Crystal, Space group, Theory, Cohesive energy [eV/atom], measured
InGaBAs3, No. 8, AFQMC, 3.561, -
calcium selenide, No. 194, AFQMC, 4.434, CaSe (Fm-3m): cohesive energy 776 kJ/mol (heats of formation)
GaB4N3P2, Imm2, AFQMC, 5.116, -
Ba2NF, No. 166, AFQMC, 4.269, -
CaPbCl4, No. 123, AFQMC, 3.807, -
Ca2C3, C2/m, AFQMC, 5.429, -
aluminum antimonide, -, AFQMC, 3.481, cohesive energy 3.6 eV per atom
LiMgBN2, No. 119, AFQMC, 4.846, -
CaMgC4, No. 65, AFQMC, 5.517, -
trisodium phosphate, No. 121, AFQMC, 4.590, Na3PO4 (P-421c): cohesive energy 4.6 eV per atom (298 K)
LiZnH3, No. 167, AFQMC, 2.124, -
Si2TeS3, Cm, AFQMC, 4.054, -
chalcopyrite BeCN2, I-42d, AFQMC, 5.665, -
rock-salt magnesium selenide, -, AFQMC, 3.589, MgSe (phase not stated): cohesive energy 662 kJ/mol (heats of formation)
KHClI, No. 6, AFQMC, 2.592, -
CsLiSeO4, No. 216, AFQMC, 3.900, -
BaMgB2O5, C2, AFQMC, 6.196, -
Sr2AsCl, R-3m, AFQMC, 3.811, -
K2Li2SSe, P4mm, AFQMC, 3.191, -
Ca2AlSbO6, No. 12, AFQMC, 5.445, -
SrSiO3, Pm-3m, AFQMC, 5.993, -
B2Al2PAs3, No. 8, AFQMC, 4.152, -
Ni2In-type calcium fluoride, -, AFQMC, 5.202, CaF2 (Fm-3m): cohesive energy 5.36 eV per atom (heats of formation)
Te2AsPCl2, No. 6, AFQMC, 2.605, -